fcc Cu Σ5(210)[001] STGB (Ru on a host site at the boundary), one Ru atom per 0.14 nm² of boundary, pulled along its normal at 0 K with the lateral lattice held, 30-site bicrystal 3.6 Å across at its narrowest with boundaries 12 Å apart, strain counted from the clean bicrystal's length, tension positive / r²SCAN (remark: not fully relaxed) / normal stress under 30% tensile strain: 14.9 GPa